First-principles data

Formula	Symmetry	Case	Method	Remark	Result
Zr2C	C2/m	S substituting for C, 1 in 12	PBEsol	-	average DOS within approximately ±0.4 eV of the Fermi level 0.584 states/eV per atom
TiCsSeS$_2$(100) surface	P-1, No. 2	5.4 Å thick layer	GAM	doubtful: it includes the strain energy of another functional's geometry	surface energy per unit area 0.15 J/m2